Computed values

V2AlC MAX phase, P-on-C substitution (P_C), substitution level 1/8
functional: DFT (r2SCAN)
remark: doubtful
substitution energy: 2.2 eV

(10-10) wurtzite AlSb surface, 15.0 Å thick
functional: DFT (PBEsol)
conduction band minimum below the vacuum level: 3.9 eV
measured: AlSb (zincblende, F-43m): electron affinity 3.65 eV

NbS2, sheet
functional: DFT (r2SCAN)
average in-plane Young's modulus of the sheet: 91.73 N/m

BiNbC2 [R3m], sheet, layer count 2
functional: PET-OMat-S+D3(BJ) (machine-learned potential)
cleavage energy: 0.6 J m⁻²

B2 AuMg [Pm-3m], (110) surface, 18.4 Å film
functional: DFT (LDA)
remark: doubtful: it includes the strain energy of another functional's geometry
specific surface energy: 1.1 J m⁻²

BiSbSe2Te [P2/m]
functional: PBE+D3(BJ)
mean nearest-neighbour (NN) distance of selenium for a coordination number of 3: 2.847 angstrom

(11-20) LaScH4 surface [R-3m], 7.3 Å thick
functional: PW91
remark: doubtful: it includes the strain energy of another functional's geometry
specific surface energy: 0.7 J m⁻²

(11-20) GaAlO3 surface [R3c], 9.9 Å thick
functional: HSE06@PBE
conduction band minimum below the vacuum level: 4.6 eV

Ti5CN4 [I4/m], Mn-on-Ti substitution (MnTi) (next to 2 C and 4 N), x_Mn = 20%
functional: DFT (PBE)
lattice parameter along the a axis: 6.759 angstrom
lattice constant c: 4.207 angstrom
mean dopant-site bond length (CN = 6): 2.141 angstrom
lattice volume change on a per-atom basis: -0.971 %

(001) Hf2TiC3 surface [I4/mmm], 13.5 Å thick
functional: DFT (PBEsol)
near-Fermi-level density of states (DOS, window half-width ≈ 0.2 eV): 0.160 states/eV per atom

Si5C4Ge [Cm], N substituting for C (site 4 of 4), 8.33% N
functional: DFT (LDA)
near-Fermi-level density of states (DOS, window half-width ≈ 0.4 eV): 0.126 states/eV per atom

Ti3Co3Ge2Si [P3], neutral Si-on-Ge antisite (next to 6 Co and 3 Ti), 27-atom cell
functional: PW91
near-Fermi-level density of states (DOS, window half-width ≈ 0.4 eV): 0.742 states/eV per atom

CdZn5Te3Se3 [Cm]
functional: DFT (LDA)
cell volume per atom: 25 Å3/atom

(010) W3Ag2 surface [Fmmm], 8.9 Å thick
functional: DFT (PBEsol)
near-Fermi-level density of states (DOS, window half-width ≈ 0.2 eV): 0.763 states/eV per atom

Co2NiSi6 [P-3m1]
functional: DFT (r2SCAN)
near-Fermi-level density of states (DOS, window half-width ≈ 0.4 eV): 0.212 states/eV per atom

(10-10) InGaS3 surface [R32], 3.7 Å thick
functional: DFT (PBE)
average distance from each atom to its closest neighbor: 2.385 angstrom
distance between the top and bottom atomic planes of the slab: 2.824 angstrom
minimum interatomic distance: 2.299 angstrom